DFT results

With HSE06 without dispersion (on r²SCAN+rVV10's structures), we obtain for Bi2Pb2Po2S3 (space group P-3m1) (scheme: MBD-FI, parts: layers) a HSE06 interlayer binding energy without van der Waals correction of 2.8 meV/Å².
With HSE06 without dispersion (on r²SCAN+rVV10's structures), we obtain for 3R-NbSe2 (space group R3m) (scheme: MBD-FI, parts: layers) a HSE06 interlayer binding energy without van der Waals correction of -1.7 meV/Å².
Calculations on CrHfTe4 (space group P2/m) (scheme: MBD-FI, parts: layers) with HSE06 without dispersion (on r²SCAN+rVV10's structures) yield a HSE06 interlayer binding energy without van der Waals correction of -0.5 meV/Å².
Calculations on HfGe2F8 (space group C2/m) (scheme: MBD-FI, parts: layers) with HSE06 without dispersion (on r²SCAN+rVV10's structures) yield a HSE06 interlayer binding energy without van der Waals correction of -1.0 meV/Å².
With HSE06 without dispersion (on r²SCAN+rVV10's structures), we obtain for ZnSb2F8 (space group C2/m) (scheme: MBD-FI, parts: layers) a HSE06 interlayer binding energy without van der Waals correction of 4.4 meV/Å².
With HSE06 without dispersion (on r²SCAN+D4's structures), we obtain for NbTe3 (space group Cmcm) (scheme: MBD-FI, parts: layers) a HSE06 interlayer binding energy without van der Waals correction of 4.9 meV/Å².
With the tool for HSE06 with many-body dispersion, we obtain for Nb2Te (space group P4/nmm) (scheme: MBD-FI, parts: layers) a HSE06 interlayer binding energy without van der Waals correction of 3.3 meV/Å².
Calculations on Sn2MnSe4 (space group R-3m) (scheme: MBD-FI, parts: layers) with HSE06 without dispersion (on r²SCAN+rVV10's structures) yield a HSE06 interlayer binding energy without van der Waals correction of 0.1 meV/Å².